Calculated properties

Task: estimate the r2SCAN+rVV10 result for a 6-atom Mg cluster supported on H-covered Ru(0001) (one full layer of H, all in fcc hollows) (lowest in energy among the heaped or upright isomers).
Answer: shortest intracluster Mg–Mg distance 2.97 Å, nearest-neighbour distance to surface H 1.98 Å, total Hirshfeld spin moment of the cluster 0.0 μ_B and adhesion energy from a single-point free-cluster reference at the supported geometry (positive if bound) 8.71 eV

Task: estimate the r2SCAN+rVV10 result for Mg ad-cluster of 2 atoms on Cu(100) (lowest in energy among the flat-lying isomers).
Answer: shortest intracluster Mg–Mg distance 3.42 Å, nearest-neighbour distance to surface Cu 2.55 Å, cluster charge by Bader (QTAIM) partitioning 2.19 e, total Hirshfeld spin moment of the cluster 0.0 μ_B and adhesion energy from a single-point free-cluster reference at the supported geometry (positive if bound) 4.08 eV

Task: estimate the r2SCAN+rVV10 result for an adsorbed Mg3 cluster on the basal plane of monolayer 1T-PtSe$_2$ (lowest in energy among the flat-lying isomers).
Answer: shortest intracluster Mg–Mg distance 3.35 Å, nearest-neighbour distance to surface Se 2.65 Å, cluster charge by Bader (QTAIM) partitioning 3.08 e, total Hirshfeld spin moment of the cluster 0.0 μ_B and adhesion energy from a single-point free-cluster reference at the supported geometry (positive if bound) 2.66 eV

Task: estimate the r2SCAN+rVV10 result for a 2-atom Mg cluster on Si(100)-(2×1):H with one H on each dimer atom (lowest in energy among the heaped or upright isomers).
Answer: shortest intracluster Mg–Mg distance 3.10 Å, nearest-neighbour distance to surface H 2.90 Å, cluster charge by Bader (QTAIM) partitioning 0.80 e, total Hirshfeld spin moment of the cluster 0.0 μ_B and adhesion energy from a single-point free-cluster reference at the supported geometry (positive if bound) 0.67 eV